We ran DFT (PBEsol) on Gd₆As₂P₃Te (C2/m) and found that its net magnetic moment μ is 3.50 μ_B/atom.